DFT results

At the transition-state theory on r2SCAN-D4//PBE0-D3(BJ) level, the gas-phase reaction Ir(allyl)(chd) + NH3 → Ir(NH2)(chd) + propene (chd: 1,3-cyclohexadiene) (remark: not checked against measurements; the barrier from the reactants' complex may be much higher) shows a decadic logarithm of the rate per molecule (s⁻¹) at T = 200 °C with 100 Pa of the co-reactant of -2.9, a decadic logarithm of the rate per molecule (s⁻¹) at T = 300 °C with 100 Pa of the co-reactant of -2.0 and a decadic logarithm of the rate per molecule (s⁻¹) at T = 400 °C with 100 Pa of the co-reactant of -1.3.
According to transition-state theory on CCSD(T)//PBE0-D3(BJ), the gas-phase reaction CdMe2 + NH3 → CdMe(NH2) + CH4 (remark: not checked against measurements; a structure keeps a stray imaginary mode; the barrier from the reactants' complex may be much higher) has a decadic logarithm of the rate per molecule (s⁻¹) at T = 200 °C with 100 Pa of the co-reactant of -10.4, a decadic logarithm of the rate per molecule (s⁻¹) at T = 300 °C with 100 Pa of the co-reactant of -7.9 and a decadic logarithm of the rate per molecule (s⁻¹) at T = 400 °C with 100 Pa of the co-reactant of -6.1.
According to transition-state theory on ωB97M(2)//PBE0-D3(BJ), the gas-phase reaction Bi(OEt)3 + NH3 → Bi(NH2)(OEt)2 + EtOH (remark: not checked against measurements; the saddle lies below the separated products; the barrier from the reactants' complex may be much higher) has a decadic logarithm of the rate per molecule (s⁻¹) at T = 200 °C with 100 Pa of the co-reactant of -2.7, a decadic logarithm of the rate per molecule (s⁻¹) at T = 300 °C with 100 Pa of the co-reactant of -1.9 and a decadic logarithm of the rate per molecule (s⁻¹) at T = 400 °C with 100 Pa of the co-reactant of -1.4.
At the transition-state theory on ωB97M(2)//PBE0-D3(BJ) level, the gas-phase reaction MoBr4 + NH3 → MoBr3(NH2) + HBr (remark: not checked against measurements; the barrier from the reactants' complex may be much higher) shows a decadic logarithm of the rate per molecule (s⁻¹) at T = 200 °C with 100 Pa of the co-reactant of -4.5, a decadic logarithm of the rate per molecule (s⁻¹) at T = 300 °C with 100 Pa of the co-reactant of -3.0 and a decadic logarithm of the rate per molecule (s⁻¹) at T = 400 °C with 100 Pa of the co-reactant of -2.0.
At the transition-state theory on ωB97M(2)//PBE0-D3(BJ) level, the gas-phase reaction Ge2H6 + H2O → GeH2(GeH3)(OH) + H2 (remark: not checked against measurements; the barrier from the reactants' complex may be much higher) shows a decadic logarithm of the rate per molecule (s⁻¹) at T = 200 °C with 100 Pa of the co-reactant of -19.2, a decadic logarithm of the rate per molecule (s⁻¹) at T = 300 °C with 100 Pa of the co-reactant of -15.2 and a decadic logarithm of the rate per molecule (s⁻¹) at T = 400 °C with 100 Pa of the co-reactant of -12.4.
At the transition-state theory on ωB97M-V//PBE0-D3(BJ) level, the gas-phase reaction Si2H6 + H2O → SiH2(SiH3)(OH) + H2 (remark: not checked against measurements; the barrier from the reactants' complex may be much higher) shows a decadic logarithm of the rate per molecule (s⁻¹) at T = 200 °C with 100 Pa of the co-reactant of -13.4, a decadic logarithm of the rate per molecule (s⁻¹) at T = 300 °C with 100 Pa of the co-reactant of -10.5 and a decadic logarithm of the rate per molecule (s⁻¹) at T = 400 °C with 100 Pa of the co-reactant of -8.4.
According to transition-state theory on CCSD(T)//PBE0-D3(BJ), the gas-phase reaction BH3 + H2S → BH2(SH) + H2 (remark: not checked against measurements; the barrier from the reactants' complex may be much higher) has a decadic logarithm of the rate per molecule (s⁻¹) at T = 200 °C with 100 Pa of the co-reactant of 0.6, a decadic logarithm of the rate per molecule (s⁻¹) at T = 300 °C with 100 Pa of the co-reactant of 1.1 and a decadic logarithm of the rate per molecule (s⁻¹) at T = 400 °C with 100 Pa of the co-reactant of 1.5.
At the transition-state theory on PBE0-D3(BJ) level, the gas-phase reaction Mg(EtCp)2 + HF → Mg(EtCp)F + EtCpH (remark: not checked against measurements; the saddle lies below the separated products; the reactants first form a complex; the barrier from the reactants' complex may be much higher) shows a decadic logarithm of the rate per molecule (s⁻¹) at T = 200 °C with 100 Pa of the co-reactant of 6.8, a decadic logarithm of the rate per molecule (s⁻¹) at T = 300 °C with 100 Pa of the co-reactant of 6.1 and a decadic logarithm of the rate per molecule (s⁻¹) at T = 400 °C with 100 Pa of the co-reactant of 5.6.
At the transition-state theory on r2SCAN-D4//PBE0-D3(BJ) level, the gas-phase reaction TaCl5 + HF → TaFCl4 + HCl (remark: not checked against measurements; the reactants first form a complex; the barrier from the reactants' complex may be much higher) shows a decadic logarithm of the rate per molecule (s⁻¹) at T = 200 °C with 100 Pa of the co-reactant of 4.7, a decadic logarithm of the rate per molecule (s⁻¹) at T = 300 °C with 100 Pa of the co-reactant of 4.4 and a decadic logarithm of the rate per molecule (s⁻¹) at T = 400 °C with 100 Pa of the co-reactant of 4.3.
At the transition-state theory on ωB97M-V//PBE0-D3(BJ) level, the gas-phase reaction Cu(dmap)2 + NH3 → Cu(NH2)(dmap) + Hdmap (dmap: 1-dimethylamino-2-propoxo) (remark: not checked against measurements; the saddle lies below the separated products; the barrier from the reactants' complex may be much higher) shows a decadic logarithm of the rate per molecule (s⁻¹) at T = 200 °C with 100 Pa of the co-reactant of -3.1, a decadic logarithm of the rate per molecule (s⁻¹) at T = 300 °C with 100 Pa of the co-reactant of -2.2 and a decadic logarithm of the rate per molecule (s⁻¹) at T = 400 °C with 100 Pa of the co-reactant of -1.6.
At the transition-state theory on r2SCAN-D4//PBE0-D3(BJ) level, the gas-phase reaction MoF4 + H2 → MoHF3 + HF (remark: not checked against measurements; oxidative addition wasn't searched) shows a decadic logarithm of the rate per molecule (s⁻¹) at T = 200 °C with 100 Pa of the co-reactant of -8.2, a decadic logarithm of the rate per molecule (s⁻¹) at T = 300 °C with 100 Pa of the co-reactant of -5.9 and a decadic logarithm of the rate per molecule (s⁻¹) at T = 400 °C with 100 Pa of the co-reactant of -4.4.
At the transition-state theory on ωB97M(2)//PBE0-D3(BJ) level, the gas-phase reaction Ti(OiPr)4 + H2 → TiH(OiPr)3 + iPrOH (remark: not checked against measurements; the saddle lies below the separated products) shows a decadic logarithm of the rate per molecule (s⁻¹) at T = 200 °C with 100 Pa of the co-reactant of -12.0, a decadic logarithm of the rate per molecule (s⁻¹) at T = 300 °C with 100 Pa of the co-reactant of -9.2 and a decadic logarithm of the rate per molecule (s⁻¹) at T = 400 °C with 100 Pa of the co-reactant of -7.2.